Calculated properties

Q: What does SCAN give for cadmium germanium arsenide [Aem2] (remark: doubtful: it includes the strain energy of another functional's geometry)?
A: The formation energy is -0.08 eV per atom.
Experiment gives CdGeAs2 (I-42d) a formation enthalpy of -64.8 kJ/mol.

Task: estimate the r2SCAN meta-GGA result for Pt2GeSi [P21] (remark: doubtful: it includes the strain energy of another functional's geometry).
Answer: formation energy -0.40 eV per atom

Task: estimate the MACE-MPA-0 (machine-learned potential) result for iridium disulfide [Pnnm].
Answer: formation energy -0.32 eV per atom
As measured, IrS2 (Pnma) has a formation enthalpy of -33 kcal/mol (298 K).

Q: What does PBE+D3(BJ) give for SnPtS2Se2 [P2/m]?
A: The formation energy is -0.45 eV per atom.

Q: What does rSCAN give for TiCr2Ge6 [C222] (remark: doubtful: it includes the strain energy of another functional's geometry)?
A: The formation energy is 0.00 eV per atom.

Task: estimate the GGA-PBEsol result for gamma-MgH2 [Pbcn] (started as Pbcn).
Answer: formation energy -0.21 eV per atom
In the lab, MgH2 (rutile, P42/mnm) shows a formation enthalpy of -75.3 kJ/mol.

Task: estimate the WC result for Y3AlN4 [C2/m] (remark: doubtful: it includes the strain energy of another functional's geometry).
Answer: formation energy -1.80 eV per atom

Q: What does r2SCAN meta-GGA give for Au2V3S6Te [P-62m]?
A: The formation energy is -0.78 eV per atom.

Task: estimate the GGA-PBEsol result for aluminum tantalate [I41md].
Answer: formation energy -2.99 eV per atom

Q: What does MACE-MPA-0 (machine-learned potential) give for SbGa2Al3N6 [Cm] (remark: doubtful: the cells may differ in a second way, such as a distortion that only some of them made, so their differences needn't come from the stated change)?
A: The formation energy is -0.75 eV per atom.

Q: What does GGA-PBE give for CoPtTe2 [P-3m1]?
A: The formation energy is -0.12 eV per atom.

Task: estimate the MACE-MPA-0 (machine-learned potential) result for MoWS2Se2 [P-6m2] (remark: doubtful: it includes the strain energy of another functional's geometry).
Answer: formation energy -0.67 eV per atom

Q: What does GGA-PBEsol give for TaPbSe2 [P-6m2]?
A: The formation energy is -0.68 eV per atom.

Task: estimate the GGA-PBE result for Sr3HfTi2O9 [P4/mmm].
Answer: formation energy -3.16 eV per atom

Task: estimate the GGA-PBEsol result for Ni2In-type magnesium germanide.
Answer: formation energy -0.15 eV per atom
In experiments on Mg2Ge (cubic, Fm-3m), the formation enthalpy is -115.2 kJ/mol (298 K).

Task: estimate the GGA-PBE result for TiNbCo4 [F-43m].
Answer: formation energy -0.24 eV per atom

Q: What does GGA-PBE give for Pb2NbTiO6 [P4/mmm]?
A: The formation energy is -2.18 eV per atom.

Q: What does MACE-MPA-0 (machine-learned potential) give for HfTiZr2O8 [I-42m]?
A: The formation energy is -3.47 eV per atom.

Task: estimate the r2SCAN meta-GGA result for Cs2PbZnBr6 [P4/mmm].
Answer: formation energy -1.53 eV per atom

Task: estimate the GGA-PBEsol result for GaAl3As3Sb [Pmm2].
Answer: formation energy -0.30 eV per atom

Task: estimate the PBE+U result for Zn2NbVO7 [Ima2].
Answer: formation energy -2.22 eV per atom

Task: estimate the MS2 result for Si3Ge5 [P3m1].
Answer: formation energy 0.04 eV per atom

Q: What does GGA-PBE give for Sc3GaO6 [R32] (R32 order with 50% unlike pairs)?
A: The formation energy is -3.07 eV per atom.

Task: estimate the r2SCAN meta-GGA result for GeSi9 [R3m].
Answer: formation energy 0.00 eV per atom

Q: What does revPBE give for Al2AsSb [P-4m2]?
A: The formation energy is -0.31 eV per atom.

Task: estimate the GGA-PBEsol result for Fe2GaSb [P21] (remark: doubtful: it includes the strain energy of another functional's geometry).
Answer: formation energy 0.03 eV per atom

Task: estimate the GGA-PBE result for MnFe4Co2 [Fmm2].
Answer: formation energy 0.02 eV per atom

Q: What does GGA-PBEsol give for cubic zinc sulfide?
A: The formation energy is -0.83 eV per atom.
In experiments on ZnS (F-43m), the formation enthalpy is -205.98 kJ/mol (sphalerite, 298.15 K).

Task: estimate the revPBE result for Lu3Sc5Se [P-62m] (remark: doubtful: it includes the strain energy of another functional's geometry).
Answer: formation energy -0.34 eV per atom

Task: estimate the r2SCAN meta-GGA result for Sb2Ga3AlP6 [P1] (remark: doubtful: it includes the strain energy of another functional's geometry).
Answer: formation energy -0.21 eV per atom

Task: estimate the MACE-MPA-0+D3(BJ) (machine-learned potential) result for magnesium titanate [P4mm].
Answer: formation energy -2.91 eV per atom
Experiment gives MgTiO3 (R-3) a formation enthalpy of -1572.6 kJ/mol, or -3.2597 eV/atom (298.15 K, solution calorimetry).

Task: estimate the r2SCAN meta-GGA result for Ti3Al3C5 [P63/mmc].
Answer: formation energy -0.66 eV per atom